According to DFT (LDA), TaMoS₄ in P6̄m2, no. 187 has a density of states N(E) averaged over approximately EF ± 0.2 eV of 0.395 states/eV per atom.